DFT results

Task: estimate the r²SCAN result for BaRh₆Sb₄ (space group P6̄m2).
Answer: energy of formation -0.56 eV per atom

Q: What does r²SCAN give for Fe₅Rh₆Cu (space group Cmmm)?
A: The energy of formation is -0.23 eV per atom.

Q: What does r2SCAN+U give for Tl₂AgUBr₈ (space group P2/m)?
A: The energy of formation is -1.07 eV per atom.

Task: estimate the r²SCAN result for K₂MgPd₃F₁₂ (space group C2/m).
Answer: energy of formation -2.21 eV per atom

Task: estimate the r²SCAN result for CaAu₄Bi (space group F4̄3m).
Answer: energy of formation -0.43 eV per atom

Task: estimate the r2SCAN+rVV10 result for Tl₂In₂SnCl₆ (space group C2/m).
Answer: energy of formation -1.08 eV per atom

Task: estimate the r²SCAN result for LaRh₆Sn₃Si (space group P6̄m2).
Answer: energy of formation -0.72 eV per atom

Task: estimate the r²SCAN result for Y(SeO₃)Br (space group Pnma).
Answer: energy of formation -2.12 eV per atom

Q: What does r²SCAN give for LaAuZnAl₂ (space group I4̄m2)?
A: The energy of formation is -0.62 eV per atom.

Q: What does r2SCAN+rVV10 give for LiTlPaSe₃ (space group P2₁/m)?
A: The energy of formation is -1.27 eV per atom.

Task: estimate the r²SCAN result for melilite-type Eu₂Be₂SiO₇.
Answer: energy of formation -3.13 eV per atom

Task: estimate the r²SCAN result for Sr2Au2In3 (space group C2/m).
Answer: energy of formation -0.61 eV per atom

Q: What does r²SCAN give for K4As2O7 (space group C2/c)?
A: The energy of formation is -1.83 eV per atom.

Task: estimate the r²SCAN result for Zr₄Ti₃Co₂ (space group C2/m).
Answer: energy of formation -0.08 eV per atom

Q: What does r2SCAN+rVV10 give for NaTlBr₃ (space group C2/c)?
A: The energy of formation is -1.10 eV per atom.

Q: What does r2SCAN+U give for Na₂Ni₂PtO₆ (space group C2/m)?
A: The energy of formation is -1.23 eV per atom.